| Compound | Space group | Case | Functional | VBM depth below vacuum [eV] |
|---|---|---|---|---|
| Mg2Cd3S3Se2 | #44 | (100) facet, 4.2 Å slab | r2SCAN | 5.99 |
| LiSnAs | #166 | (10-11) facet, 7.2 Å slab | HSE06 | 3.92 |